Task: estimate the DFT (r2SCAN) result for the (114) surface plane of Pt4Cu3Si (I4/mmm, No. 139).
Answer: E_vac − EF 5.21 eV

Q: What does DFT (PBEsol) give for the (101) surface of BaZnBi2 (I4/mmm)?
A: The E_vac − EF is 3.71 eV.

Task: estimate the DFT (r2SCAN) result for the (110) surface plane of Ti6PtBi (Pm-3, No. 200).
Answer: E_vac − EF 3.24 eV

Q: What does DFT (r2SCAN) give for the (120) surface plane of ruthenium dinitride (RuN2) (Pnnm, No. 58)?
A: The E_vac − EF is 4.44 eV.

Task: estimate the DFT (r2SCAN) result for the (110) surface plane of Zr2Be3Si (Fmmm, No. 69).
Answer: E_vac − EF 4.04 eV

Q: What does r2SCAN+rVV10 give for the (0001) surface plane of MnVTe3 (R-3, No. 148)?
A: The E_vac − EF is 4.55 eV.

Q: What does DFT (r2SCAN) give for the (01-13) surface plane of Ta4W2Mo3 (P-3m1, No. 164)?
A: The E_vac − EF is 4.73 eV.

Q: What does DFT (r2SCAN) give for the (02-21) surface plane of Mg2RhZn3 (R-3m, No. 166)?
A: The E_vac − EF is 4.07 eV.

Task: estimate the DFT (r2SCAN) result for the (112) surface of La3Au7Ge4 (C2/m).
Answer: E_vac − EF 3.86 eV

Task: estimate the DFT-LDA result for the (112) surface of ThWSi2 (Pnma).
Answer: E_vac − EF 4.29 eV

Task: estimate the r2SCAN+rVV10 result for the (110) surface plane of In3SbSe2 (I4/mmm, No. 139).
Answer: E_vac − EF 4.24 eV

Q: What does DFT (r2SCAN) give for the (02-1) surface plane of YWN2 (P-1, No. 2)?
A: The E_vac − EF is 2.21 eV.

Task: estimate the DFT (r2SCAN) result for the (111) surface of CuCr2Se4 (Fd-3m).
Answer: E_vac − EF 4.83 eV

Q: What does DFT (r2SCAN) give for the (10-12) surface plane of Hf3BN2 (P-3m1, No. 164)?
A: The E_vac − EF is 3.11 eV.

Q: What does DFT (r2SCAN) give for the (101) surface plane of Pt2MnSi (Pnma, No. 62)?
A: The E_vac − EF is 4.53 eV.

Task: estimate the DFT (r2SCAN) result for the (10-12) surface plane of Sc2HfN3 (P-3m1, No. 164).
Answer: E_vac − EF 2.02 eV

Q: What does DFT (r2SCAN) give for the (001) surface plane of Y2CuIn8 (P4/mmm, No. 123)?
A: The E_vac − EF is 4.30 eV.

Task: estimate the DFT (r2SCAN) result for the (001) surface plane of Hf2Ta2C3 (C2/m, No. 12).
Answer: E_vac − EF 3.89 eV

Task: estimate the DFT (r2SCAN) result for the (130) surface plane of Mn5Co3 (Cmmm, No. 65).
Answer: E_vac − EF 3.92 eV

Task: estimate the DFT (PBEsol) result for the (321) surface plane of tetragonal pentavanadium trisilicide.
Answer: E_vac − EF 4.31 eV

Q: What does DFT (r2SCAN) give for the (0001) surface plane of D019 WIr3?
A: The E_vac − EF is 5.43 eV.

Task: estimate the DFT (r2SCAN) result for the (111) surface plane of YHf3O (Pm-3m, No. 221).
Answer: E_vac − EF 3.87 eV

Q: What does DFT (r2SCAN) give for the (221) surface plane of A15 Nb3Sb?
A: The E_vac − EF is 3.82 eV.

Task: estimate the DFT (r2SCAN) result for the (100) surface plane of NaTa3N5 (Cmcm, No. 63).
Answer: E_vac − EF 2.59 eV